First-principles data

At the PBEsol level, NaBaInGa₂P₄ (P-42m, no. 111) (remark: doubtful: it includes the strain energy of another functional's geometry) shows an excess enthalpy over a mechanical mixture of P-43m NaBaIn₃P₄ and P-43m NaBaGa₃P₄ of -12.21 meV atom⁻¹.